Calculated properties

Formula & Symmetry & System & Method & Remark & Result \\
\hline
monoclinic hafnium(IV) oxide & - & As atom occupying an O lattice site, charge 0, spin 1/2, on the O site with 3 Hf at a mean 2.08 Å, about C1 symmetry, nucleus: O with 4 Hf at 2.13 to 2.33 Å, 2.98 Å from the atom with the most spin & r2SCAN on HSE06 geometries & this charge is never the stable one; in a test radical the isotropic part was over 25% off the all-electron value & isotropic ¹⁷O hyperfine coupling a -17.1 MHz; axial ¹⁷O hyperfine coupling b (A∥ = a + 2b) -3.66 MHz \\
anatase titanium(IV) oxide & - & H in an interstitial position adjacent to a N atom occupying an O lattice site, charge +1, spin 1/2, about Cs symmetry, nucleus: O with 3 Ti at 1.83 to 2.01 Å, 4.28 Å from the atom with the most spin & PBEsol on HSE06 geometries & this charge is never the stable one & isotropic ¹⁷O hyperfine coupling a -2.23 MHz; axial ¹⁷O hyperfine coupling b (A∥ = a + 2b) -3.64 MHz; quadrupole coupling eQVzz/h of ¹⁷O 1.08 MHz; net spin on the atom (in its Voronoi cell) 0.022 electrons \\
α-aluminum(III) oxide & R$\bar{3}$c, No. 167 & Fe atom occupying an Al lattice site, charge -1, spin 2, about C1 symmetry, nucleus: O with 3 Al at 1.82 to 1.94 Å and 1 Fe at 1.95 Å, 1.95 Å from the atom with the most spin & DD-PBE0 on HSE06 geometries & - & isotropic ¹⁷O hyperfine coupling a -9.27 MHz; axial ¹⁷O hyperfine coupling b (A∥ = a + 2b) -1.66 MHz; quadrupole coupling eQVzz/h of ¹⁷O 2.08 MHz; net spin on the atom (in its Voronoi cell) 0.070 electrons \\
wurtzite zinc monoxide & P6$_{3}$mc, No. 186 & missing O atom adjacent to a N atom occupying an O lattice site, charge 0, spin 1/2, about Cs symmetry, nucleus: O with 4 Zn at 1.94 to 1.99 Å, 1.94 Å from the atom with the most spin, mean of 2 alike, the lower in isotropic coupling's size of 2 such & HSE06 & this charge is never the stable one & isotropic ¹⁷O hyperfine coupling a -15.0 MHz; axial ¹⁷O hyperfine coupling b (A∥ = a + 2b) -3.33 MHz; quadrupole coupling eQVzz/h of ¹⁷O -0.91 MHz; field-gradient asymmetry η 0.17; net spin on the atom (in its Voronoi cell) 0.021 electrons; net s spin on the atom (in its PAW sphere) 0.002 electrons \\
alpha-quartz silicon(IV) oxide & - & Cu in an interstitial position adjacent to an Al atom occupying a Si lattice site, charge +1, spin 1/2, about C1 symmetry, nucleus: O with 1 Si at 1.64 Å, 1 Al at 1.81 Å and 1 Cu at 1.99 Å, 1.99 Å from the atom with the most spin & HSE06 & - & isotropic ¹⁷O hyperfine coupling a -44.7 MHz; axial ¹⁷O hyperfine coupling b (A∥ = a + 2b) -14.3 MHz; quadrupole coupling eQVzz/h of ¹⁷O 4.67 MHz; field-gradient asymmetry η 0.54; net spin on the atom (in its Voronoi cell) 0.077 electrons; net s spin on the atom (in its PAW sphere) 0.006 electrons \\
beta-gallium sesquioxide & - & missing Ga atom adjacent to a Si atom occupying a Ga lattice site, charge -1, spin 1/2, on the Ga site with 4 O at a mean 1.84 Å and the Ga site with 4 O at a mean 1.84 Å, about Cs symmetry, nucleus: O with 4 Ga at 1.87 to 2.12 Å, 2.56 Å from the atom with the most spin, mean of 2 alike & PBEsol on HSE06 geometries & this charge is never the stable one & isotropic ¹⁷O hyperfine coupling a -2.41 MHz; axial ¹⁷O hyperfine coupling b (A∥ = a + 2b) -7.73 MHz; quadrupole coupling eQVzz/h of ¹⁷O -2.38 MHz; net spin on the atom (in its Voronoi cell) 0.045 electrons \\
baddeleyite (zirconium(IV) oxide) & - & Mg atom occupying a Zr lattice site, charge -1, spin 1/2, about C1 symmetry, nucleus: O with 3 Zr at 2.05 to 2.20 Å, 2.71 Å from the atom with the most spin & r2SCAN on HSE06 geometries & this charge is never the stable one; in a test radical the isotropic part was over 25% off the all-electron value & isotropic ¹⁷O hyperfine coupling a -13.7 MHz; axial ¹⁷O hyperfine coupling b (A∥ = a + 2b) -10.8 MHz \\
sinoite (disilicon dinitride oxide) & - & H in an interstitial position adjacent to a missing O atom, charge -2, spin 1/2, about C1 symmetry, nucleus: O with 2 Si at 1.62 to 1.64 Å, 3.73 Å from the atom with the most spin & HSE06 & - & isotropic ¹⁷O hyperfine coupling a -7.40 MHz; axial ¹⁷O hyperfine coupling b (A∥ = a + 2b) -2.18 MHz; quadrupole coupling eQVzz/h of ¹⁷O -4.98 MHz; field-gradient asymmetry η 0.16; net spin on the atom (in its Voronoi cell) 0.026 electrons; net s spin on the atom (in its PAW sphere) 0.001 electrons \\
InGaZnO4 & P2/m & Mn on Ga's site, Ga and Zn ordered in rows, charge +1, spin 3/2, about Cs symmetry, nucleus: O with 1 Mn at 1.78 Å and 2 Zn at 2.04 Å, 1.78 Å from the atom with the most spin & HSE06 & - & isotropic ¹⁷O hyperfine coupling a -2.23 MHz; axial ¹⁷O hyperfine coupling b (A∥ = a + 2b) 9.12 MHz; quadrupole coupling eQVzz/h of ¹⁷O -7.16 MHz; field-gradient asymmetry η 0.54; net spin on the atom (in its Voronoi cell) -0.018 electrons; net p spin on the atom (in its PAW sphere) -0.031 electrons \\
rutile GeO2 & P42/mnm & vacancy of Ge, charge -3, spin 1/2, about C1 symmetry, nucleus: O with 3 Ge at 1.87 to 1.91 Å, 2.65 Å from the atom with the most spin & PBEsol on HSE06 geometries & - & isotropic ¹⁷O hyperfine coupling a -0.21 MHz; axial ¹⁷O hyperfine coupling b (A∥ = a + 2b) -4.85 MHz; quadrupole coupling eQVzz/h of ¹⁷O 7.08 MHz; net spin on the atom (in its Voronoi cell) 0.027 electrons \\
bixbyite In2O3 & Ia-3 & Mg on In's site next to a vacancy of In, charge -1, spin 1/2, on the In site with 6 O at a mean 2.18 Å and the In site with 6 O at a mean 2.19 Å, about C1 symmetry, nucleus: O with 1 Mg at 2.15 Å and 3 In at 2.17 to 2.20 Å, 2.78 Å from the atom with the most spin & DD-PBE0 on HSE06 geometries & - & isotropic ¹⁷O hyperfine coupling a -4.93 MHz; axial ¹⁷O hyperfine coupling b (A∥ = a + 2b) -3.08 MHz; quadrupole coupling eQVzz/h of ¹⁷O 1.86 MHz; net spin on the atom (in its Voronoi cell) 0.016 electrons \\
rock salt magnesium monoxide & - & oxygen–magnesium divacancy, charge +1, spin 1/2, about C4v symmetry, nucleus: O with 5 Mg at 2.02 to 2.06 Å, 3.07 Å from the atom with the most spin, mean of 4 alike & HSE06 & - & isotropic ¹⁷O hyperfine coupling a -2.45 MHz; axial ¹⁷O hyperfine coupling b (A∥ = a + 2b) -4.05 MHz; quadrupole coupling eQVzz/h of ¹⁷O -0.87 MHz; field-gradient asymmetry η 0.66; net spin on the atom (in its Voronoi cell) 0.022 electrons; net s spin on the atom (in its PAW sphere) 0.001 electrons \\
ordered Hf$_{0.5}$Zr$_{0.5}$O$_{2}$ & Pc, No. 7 & H in an interstitial position adjacent to a F atom occupying an O lattice site, polar orthorhombic phase, Hf and Zr in alternate (001) planes, charge -1, spin 1/2, on the O site with 1 Hf and 2 Zr at a mean 2.11 Å, about C1 symmetry, nucleus: O with 2 Zr at 2.06 to 2.17 Å and 1 Hf at 2.11 Å, 3.71 Å from the atom with the most spin & PBEsol on HSE06 geometries & this charge is never the stable one & isotropic ¹⁷O hyperfine coupling a -1.30 MHz; axial ¹⁷O hyperfine coupling b (A∥ = a + 2b) -2.97 MHz; quadrupole coupling eQVzz/h of ¹⁷O 1.24 MHz; net spin on the atom (in its Voronoi cell) 0.039 electrons \\
antiferrodistortive strontium titanium trioxide & - & H in an interstitial position adjacent to a missing Sr atom, charge 0, spin 1/2, about C1 symmetry, nucleus: O with 2 Ti at 2.06 to 2.09 Å and 2 Sr at 2.69 to 2.78 Å, with the most spin & HSE06 & this charge is never the stable one; some of the distortion may be the host's own & isotropic ¹⁷O hyperfine coupling a -44.0 MHz; axial ¹⁷O hyperfine coupling b (A∥ = a + 2b) -118 MHz; quadrupole coupling eQVzz/h of ¹⁷O -13.8 MHz; field-gradient asymmetry η 0.26; net spin on the atom (in its Voronoi cell) 0.802 electrons; net s spin on the atom (in its PAW sphere) 0.011 electrons \\
β-Si3N4 & P63/m & O on N's site next to a vacancy of N, charge -1, spin 1/2, on the N site with 3 Si at a mean 1.73 Å and the N site with 3 Si at a mean 1.74 Å, about Cs symmetry, nucleus: O with 2 Si at 1.64 to 1.65 Å, part of the defect, 2.77 Å from the atom with the most spin & DD-PBE0 on HSE06 geometries & - & isotropic ¹⁷O hyperfine coupling a -23.2 MHz; axial ¹⁷O hyperfine coupling b (A∥ = a + 2b) -2.07 MHz; quadrupole coupling eQVzz/h of ¹⁷O -5.42 MHz; net spin on the atom (in its Voronoi cell) 0.028 electrons \\